DFT results

According to r2SCAN+rVV10, InMe3 adsorbed on bare monoclinic ZrO2(001) (coverage 0.93 per nm², intact) (remark: the surface is metastable, as it has a lower form) has a shortest C-Zr bond length between adsorbate and surface of 2.49 Å, a shortest In-O bond length between adsorbate and surface of 2.19 Å, a largest-magnitude change in In-C bond length on adsorption (signed) of 0.199 Å and a largest-magnitude change in C-H bond length on adsorption (signed) of 0.017 Å.